Ta7Mo (I4/mmm), (100) surface, 11.5 Å film
functional: HSE
calculated band gap: 0.00 eV

Pt6Cu5Al (Cmmm), (010) surface plane, 11.7 Å thick film
functional: LDA
calculated band gap: 0.00 eV